Calculated properties

| Crystal | Space group | Functional | Result |
|---|---|---|---|
| Ge3Hf2Sc3 | P6_3/mcm | r2SCAN | shear modulus 72 GPa; modulus of elasticity in tension 177 GPa |
| Ba2LaO6Sb | C2/m | r2SCAN | mass per unit volume 6.49 g/cm^3; ΔE vs. competing phases -78 meV per atom; atomization energy per atom 5.62 eV atom⁻¹ |